Computed values

We ran r²SCAN on the (100) surface of RhAuIn4 in P4/mmm (ending in half a plane of AuIn2 over RhIn2) and found that its WF is 4.2 eV.

We ran r²SCAN on filled skutterudite LaRu₄As₁₂(211) surface (As-terminated, with LaRu₂ beneath) and found that its WF is 4.1 eV.

We ran r²SCAN on the (10-1) surface of TiNb2C3 in C2/m (ending in TiNb2C3 over TiNb2C3) and found that its WF is 3.6 eV.

When the (101) surface of Ba4Sc3O10 in I4/mmm (ending in ScO over O, ScO, O and Ba) is calculated with r²SCAN, the WF is 4.8 eV.

We ran r²SCAN on Ba₂Pd₅In₄(001) surface in Fmmm, #69 (terminated by 2 Pd, with Ba beneath) and found that its WF is 3.9 eV.

When the (001) surface of Pd5Se in C2/m (ending in Pd over Pd and Pd) is calculated with r²SCAN, the WF is 4.8 eV.

We ran r²SCAN on the (101) surface of YPt3B in P4mm (ending in half a plane of YPt over Pt) and found that its WF is 3.8 eV.

We ran r²SCAN on Zr₆Ru₇Al₁₆(110) surface in Fm3̄m, #225 (terminated by half a layer of Al, with Zr₂Ru₃Al₈ beneath) and found that its WF is 4.3 eV.

When Sr₆Pt(CN₂)₂N₃(110) surface in P2₁2₁2, #18 (terminated by 2 Sr, with N, C, Sr, N, 2 N, N, Sr, C, N, 2 Sr, Sr, N, Sr, N and 2 N beneath) is calculated with r²SCAN, the WF is 2.5 eV.

We ran r2SCAN+rVV10 on Ca₂ScHfBi₄(100) surface in P2/m, #10 (terminated by half a layer of CaSc, with Bi beneath) and found that its WF is 2.8 eV.

When Heusler DyPd₂Sn(111) surface (Pd-terminated, with Sn beneath) is calculated with r²SCAN, the WF is 4.5 eV.

We ran r²SCAN on the (10-1) surface of Sc6PTe3Se2 in C2/m (ending in Sc over 2 Sc) and found that its WF is 3.3 eV.

When ErZnAl(101̄0) surface in P6₃/mmc, #194 (ZnAl-terminated, with 2 Er beneath) is calculated with r²SCAN, the WF is 4.7 eV.

When BaNi₂Ga(101̄1) surface in R3̄m, #166 (Ni-terminated, with Ba beneath) is calculated with r²SCAN, the WF is 2.8 eV.

When τ7-Fe₂Al₃Si₃(010) surface (Al-terminated, with Fe₄Al₄Si₆ beneath) is calculated with r²SCAN, the WF is 4.5 eV.

When Ca₂TiNbO₆(121̄) surface in P2₁/m, #11 (terminated by 4 O, with O beneath) is calculated with r²SCAN, the WF is 3.2 eV.

When the (100) surface of Ca4ZnGa3 in Pmm2 (ending in Ca2ZnGa over Ca2Ga2) is calculated with r²SCAN, the WF is 2.7 eV.

When Sm₂Co₇B₃(101̄1) surface in P6/mmm, #191 (Sm-terminated, with CoB and 3 Co beneath) is calculated with r²SCAN, the WF is 3.5 eV.

We ran r²SCAN on the (0001) surface of Y3MgZn4 in R-3m (ending in half a plane of Mg over Zn) and found that its WF is 3.9 eV.

When Ba₁₂Pd₅Pt(001) surface in C2/m, #12 (terminated by 3 Ba, with Pd₂Pt beneath) is calculated with r2SCAN+rVV10, the WF is 2.5 eV.

We ran r²SCAN on LaZn₂AlGe(001) surface in P4/nmm, #129 (terminated by half a layer of Zn, with Ge beneath) and found that its WF is 4.1 eV.

When Ca₅AuZn₂(110) surface in I4/mcm, #140 (terminated by 2 Ca, with Ca₂Au₂ beneath) is calculated with r²SCAN, the WF is 2.9 eV.

When ZrNb₃Sn₂C₂(101̄1) surface in P3m1, #156 (Sn-terminated, with Nb and C beneath) is calculated with r²SCAN, the WF is 3.8 eV.

When LaNi₂Al₃(100) surface in Cmcm, #63 (LaAl-terminated, with NiAl beneath) is calculated with r²SCAN, the WF is 3.3 eV.

When TaNb₅(001) surface in Cmmm, #65 (terminated by 3 Nb, with TaNb₂ beneath) is calculated with r²SCAN, the WF is 4.6 eV.

We ran r²SCAN on MnFeGa(101) surface in I4mm, #107 (Mn-terminated, with Ga beneath) and found that its WF is 3.7 eV.

When La₆In₂CO(111) surface in Fm3̄m, #225 (terminated by half a layer of O, with La₃In beneath) is calculated with r²SCAN, the WF is 3.1 eV.

We ran r²SCAN on Heusler Co₂FeGe(111) surface in Fm3̄m, #225 (Ge-terminated, with Co beneath) and found that its WF is 5.0 eV.

When MoZn₆(110) surface in Fm3̄m, #225 (terminated by half a layer of Zn, with MoZn₂ beneath) is calculated with r²SCAN, the WF is 4.3 eV.

When Ta₄Zn₃(101̄1) surface in P6/mmm, #191 (Ta-terminated, with Ta and Zn beneath) is calculated with r²SCAN, the WF is 4.0 eV.

When SrZnBi₂(103) surface in I4/mmm, #139 (Bi-terminated, with Bi and Zn beneath) is calculated with r2SCAN+rVV10, the WF is 4.1 eV.

We ran r²SCAN on Sr₁₃Rh₂(103̄) surface in P1̄, #2 (Sr-terminated, with Sr₁₁Rh₂ beneath) and found that its WF is 2.6 eV.